Calculated properties

We ran CCSD(T)//ωB97X-D3(BJ) on the gas-phase dissociative ionization e⁻ + MoCl(NCMe)2 → Mo(NCMe)2 + Cl⁺ + 2 e⁻ (NCMe: acetonitrile) (remark: not checked against measurements; some of this molecule's thresholds have a large triples correction) and found that its thermochemical threshold energy at 0 K is 17.56 eV.

When the electron-induced dipolar dissociation of gaseous WCl5(NiPr2) into Cl⁻ and WCl4(NiPr2)⁺ is calculated with B2GP-PLYP-D3(BJ)//ωB97X-D3(BJ) (remark: not checked against measurements), the thermochemical threshold energy at 0 K is 5.88 eV.

When the gas-phase ion-pair formation e⁻ + Sn(OH)(iPr-amd) → Sn(iPr-amd)⁺ + OH⁻ + e⁻ (iPr-amd: N,N'-diisopropylacetamidinato) is calculated with PBE0-D3(BJ)//ωB97X-D3(BJ) (remark: not checked against measurements), the thermochemical threshold energy at 0 K is 7.72 eV.

We ran ωB97M-V//ωB97X-D3(BJ) on the gas-phase dissociative ionization e⁻ + CoCp(CO)(thf) → Co(CO)(thf) + Cp⁺ + 2 e⁻ (thf: tetrahydrofuran) (remark: not checked against measurements; a ground state's spin is unsure) and found that its thermochemical threshold energy at 0 K is 11.37 eV.

When the gas-phase ion-pair formation e⁻ + Ta(NEt)Cl3 → Ta(NEt)Cl2⁺ + Cl⁻ + e⁻ is calculated with CCSD(T)//ωB97X-D3(BJ) (remark: not checked against measurements), the thermochemical threshold energy at 0 K is 9.12 eV.

We ran r²SCAN-D4//ωB97X-D3(BJ) on the gas-phase dissociative electron attachment e⁻ + NbCl4(NEtMe) → NbCl4 + NEtMe⁻ (remark: not checked against measurements) and found that its thermochemical threshold energy at 0 K is 1.96 eV.

We ran PBE0-D3(BJ)//ωB97X-D3(BJ) on the gas-phase ion-pair formation e⁻ + BCpMe2 → BCpMe⁺ + CH3⁻ + e⁻ (remark: not checked against measurements) and found that its thermochemical threshold energy at 0 K is 8.45 eV.

We ran ωB97M-V//ωB97X-D3(BJ) on the gas-phase dissociative ionization e⁻ + MnCp(CO)(OH2) → MnCp(OH2)⁺ + CO + 2 e⁻ (remark: not checked against measurements; a ground state's spin is unsure) and found that its thermochemical threshold energy at 0 K is 5.89 eV.

When the gas-phase dissociative ionization e⁻ + InMe(OSiMe3) → InMe⁺ + OSiMe3 + 2 e⁻ is calculated with CCSD(T)//ωB97X-D3(BJ) (remark: not checked against measurements), the thermochemical threshold energy at 0 K is 10.16 eV.

We ran ωB97M-V//ωB97X-D3(BJ) on the gas-phase dissociative electron attachment e⁻ + GaMe3(py) → GaMe3⁻ + pyridine (py: pyridine) (remark: not checked against measurements) and found that its thermochemical threshold energy at 0 K is 0.96 eV.

We ran ωB97M-V//ωB97X-D3(BJ) on ligand-anion loss from Pt(NH2)(acac) by dissociative electron attachment in the gas phase, forming acac⁻ and neutral Pt(NH2) (acac: acetylacetonato) (remark: not checked against measurements) and found that its thermochemical threshold energy at 0 K is 0.79 eV.

When the gas-phase dissociative electron attachment e⁻ + Mn(EtCp)(OH) → Mn(OH) + EtCp⁻ is calculated with PBE0-D3(BJ)//ωB97X-D3(BJ) (remark: not checked against measurements), the thermochemical threshold energy at 0 K is 1.49 eV.

When the gas-phase dissociative ionization e⁻ + SiH(NMe2) → SiH + NMe2⁺ (rearranged) + 2 e⁻ is calculated with r²SCAN-D4//ωB97X-D3(BJ) (remark: not checked against measurements), the thermochemical threshold energy at 0 K is 9.85 eV.

We ran PBE0-D3(BJ)//ωB97X-D3(BJ) on the gas-phase dissociative ionization e⁻ + CoCp(vtms) → CoCp⁺ + SiMe3(vinyl) + 2 e⁻ (vtms: vinyltrimethylsilane) (remark: not checked against measurements) and found that its thermochemical threshold energy at 0 K is 8.68 eV.

When the gas-phase ion-pair formation e⁻ + MoO2(NMe2) → MoO2⁻ + NMe2⁺ (rearranged) + e⁻ is calculated with CCSD(T)//ωB97X-D3(BJ) (remark: not checked against measurements; some of this molecule's thresholds have a large triples correction), the thermochemical threshold energy at 0 K is 7.70 eV.

We ran B2GP-PLYP-D3(BJ)//ωB97X-D3(BJ) on the gas-phase dissociative ionization e⁻ + TeCl(NEt2) → TeCl + NEt2⁺ (rearranged) + 2 e⁻ (remark: not checked against measurements) and found that its thermochemical threshold energy at 0 K is 7.08 eV.

We ran CCSD(T)//ωB97X-D3(BJ) on the gas-phase dissociative electron attachment e⁻ + Sb(SMe)3 → Sb(SMe)2⁻ + SMe (remark: not checked against measurements) and found that its thermochemical threshold energy at 0 K is 0.61 eV.

We ran PBE0-D3(BJ)//ωB97X-D3(BJ) on the gas-phase dissociative ionization e⁻ + Al(NMe2) → Al + NMe2⁺ (rearranged) + 2 e⁻ (remark: not checked against measurements) and found that its thermochemical threshold energy at 0 K is 9.49 eV.

We ran CCSD(T)//ωB97X-D3(BJ) on the gas-phase dissociative ionization e⁻ + AsCl2(NEt2) → AsCl(NEt2) + Cl⁺ + 2 e⁻ (remark: not checked against measurements) and found that its thermochemical threshold energy at 0 K is 16.20 eV.

We ran r²SCAN-D4//ωB97X-D3(BJ) on the gas-phase ion-pair formation e⁻ + Co(CO)2(NO)(PMe3) → Co(CO)(NO)(PMe3)⁻ + CO⁺ + e⁻ (remark: not checked against measurements) and found that its thermochemical threshold energy at 0 K is 14.85 eV.

When the gas-phase dissociative electron attachment e⁻ + YCl2(NiPr2) → YCl(NiPr2) + Cl⁻ is calculated with ωB97M-V//ωB97X-D3(BJ) (remark: not checked against measurements), the thermochemical threshold energy at 0 K is 1.96 eV.

We ran PBE0-D3(BJ)//ωB97X-D3(BJ) on the gas-phase dissociative ionization e⁻ + CrCp(CO)2(NO) → CrCp(CO)2 + NO⁺ + 2 e⁻ (remark: not checked against measurements; the double hybrid and the other functionals disagree) and found that its thermochemical threshold energy at 0 K is 12.02 eV.

When the gas-phase dissociative ionization e⁻ + Se(NH2)(OtBu) → Se(OtBu) + NH2⁺ + 2 e⁻ is calculated with CCSD(T)//ωB97X-D3(BJ) (remark: not checked against measurements), the thermochemical threshold energy at 0 K is 13.69 eV.

When the gas-phase dissociative ionization e⁻ + MnCp(CO)2(OH2) → MnCp(CO)2⁺ + H2O + 2 e⁻ is calculated with B2GP-PLYP-D3(BJ)//ωB97X-D3(BJ) (remark: not checked against measurements; a ground state's spin is unsure), the thermochemical threshold energy at 0 K is 8.21 eV.